First-principles data

VASP (PBEsol) run on Si:Ga ([Ga] = 10^17.2 cm⁻³) grown at 450 °C finished: log10 of the hole concentration in cm⁻³ = 17.17, E_A − E_V = 0.0362 eV
Our DFT code (r2SCAN) run on hexagonal 4H-SiC with B at a doping level of 10^17 cm⁻³ (growth conditions: 1425 °C, anion share 0.8) finished: log10 of the hole concentration in cm⁻³ = 16.69, supersaturation Δμ = -0.711 eV